Task: estimate the r2SCAN meta-GGA result for the (103) surface of Os3GaAlGe3 (P-4) (remark: may be polar).
Answer: E_surf 1.79 J/m^2

Task: estimate the r2SCAN meta-GGA result for a (331) slab of PtNi₇ (Fm3̄m).
Answer: E_surf 2.29 J/m^2

Task: estimate the r2SCAN+rVV10 result for the (11-21) surface of Mg4InGa3Sb4Se4 (P3m1) (remark: may be polar).
Answer: E_surf 0.62 J/m^2

Q: What does r2SCAN meta-GGA give for a (102) slab of IrOs₂Sc₃Ge₂B (Amm2)?
A: The E_surf is 2.07 J/m^2.

Q: What does r2SCAN meta-GGA give for a (001) slab of IrRhOs₂SrB₄ (P2)?
A: The E_surf is 2.08 J/m^2.

Task: estimate the r2SCAN meta-GGA result for a (201̄) slab of SiTe₂O₈ (P2) (remark: may be polar).
Answer: E_surf 1.60 J/m^2

Q: What does r2SCAN meta-GGA give for a (010) slab of Hg₉Rh₄Sm₁₁ (Cmmm)?
A: The E_surf is 1.00 J/m^2.

Q: What does r2SCAN meta-GGA give for a (131) slab of Ta₂PaB₃O₁₂ (Fddd)?
A: The E_surf is 0.68 J/m^2.

Task: estimate the r2SCAN meta-GGA result for the (110) surface of Fe2BeAs2 (P21/m).
Answer: E_surf 1.03 J/m^2

Q: What does r2SCAN meta-GGA give for a (011̄8) slab of Zr₂Hf₂CN₃ (R3̄m)?
A: The E_surf is 1.66 J/m^2.

Q: What does r2SCAN meta-GGA give for the (011) surface of NdAc3Be4O10 (P1)?
A: The E_surf is 1.20 J/m^2.

Q: What does r2SCAN meta-GGA give for a (0001) slab of InTi₂N MAX phase?
A: The E_surf is 1.92 J/m^2.

Q: What does r2SCAN+U give for a (201) slab of NbBi₂NaO₆ (Pa3̄)?
A: The E_surf is 0.71 J/m^2.

Q: What does r2SCAN meta-GGA give for a (403̄) slab of Nb₃Ga₁₁MgO₂₄ (Cm)?
A: The E_surf is 0.99 J/m^2.

Q: What does r2SCAN meta-GGA give for the (111) surface of Cd2Ge3TeS5 (Cc)?
A: The E_surf is 0.22 J/m^2.

Q: What does r2SCAN+rVV10 give for a (0001) slab of Ge₂SbTe₂ (R3m) (remark: may be polar)?
A: The E_surf is 0.26 J/m^2.

Task: estimate the r2SCAN meta-GGA result for a (021) slab of WErB₄ (Cmmm).
Answer: E_surf 2.82 J/m^2

Q: What does r2SCAN meta-GGA give for a (123̄2) slab of TaZr₆Ba₆TlO₂₁ (R3̄)?
A: The E_surf is 1.35 J/m^2.

Task: estimate the r2SCAN+rVV10 result for a (001) slab of Th₄GeTeSe₂ (P4/mmm).
Answer: E_surf 0.89 J/m^2

Task: estimate the r2SCAN+rVV10 result for a (302) slab of dry ice (CO₂).
Answer: E_surf 0.15 J/m^2

Q: What does r2SCAN meta-GGA give for a (101̄1) slab of ordered Zr₀.₂₅Ti₀.₇₅ (P6/mmm)?
A: The E_surf is 1.96 J/m^2.

Task: estimate the r2SCAN meta-GGA result for a (112̄1) slab of Ti₃La₄O₁₂ (P31c).
Answer: E_surf 1.14 J/m^2

Task: estimate the r2SCAN meta-GGA result for the (211) surface of Ba4Pb2Ti4SnNb4O24 (P-42m) (remark: perhaps lowered by a distortion).
Answer: E_surf 1.02 J/m^2

Task: estimate the r2SCAN meta-GGA result for the (210) surface of Sr8Zr3TiGe4O24 (Pm-3m).
Answer: E_surf 1.51 J/m^2